Simulation summary

monoclinic MnSeO3 (P21/c), (010) surface, outermost layer Se (out of SeO), subsurface half a layer of Mn2O4, O (out of SeO), O, Mn, O, SeO, SeO, O, Mn, O and SeO
functional: r2SCAN+U
filled surface states above valence top: 0.24 eV
tensile surface stress averaged over directions: 0.0 N/m

tetragonal Sr2CuFeO3S (P4/nmm), (100) surface, outermost layer Sr2CuFeO3S, subsurface Sr2CuFeO3S
functional: r2SCAN
filled surface states above valence top: 0.26 eV
empty surface states below conduction bottom: 0.11 eV
tensile surface stress averaged over directions: 0.9 N/m

Ba2TeF2 (I4/mmm), (101) surface, ending in half a plane of Te over F
functional: r2SCAN+rVV10
filled surface states above valence top: 0.60 eV
tensile surface stress averaged over directions: -0.1 N/m

Zn4P6ON12 (I-43m), (100) surface, ending in half a plane of P over 2 Zn
functional: r2SCAN
filled surface states above valence top: 1.18 eV
empty surface states below conduction bottom: 1.43 eV
tensile surface stress averaged over directions: 3.9 N/m